Simulation summary

1. cubic SrS (Fm-3m, cubic), on the lattice of SrSe: PBE0@PBE calculated band gap 4.4 eV; vs lab value: unstrained SrS (Fm-3m): band gap 4.1 eV (298 K)
2. La2MnAlO6 (P4/mmm): LDA largest spin moment on one atom 3.106 μB